Formula  Case  Functional  Remark  S binding energy at fixed charge state q = +2 (free-atom reference, positive = bound) [eV]  Binding energy of S relative to a free S atom (positive if bound), Fermi level at the VBM of amorphous InGaZnO4 [eV]
O vacancy with added S near the amorphous SiO2/amorphous InGaZnO4 interface  distance from interface 1 into the amorphous SiO2: 0.3 Å  r2SCAN  one site in one model; a nearby site is lower; a lower state of another sort isn't counted; includes a wider rearrangement of the stack; its depth differs with its charge; not checked against measurements  2.33  2.33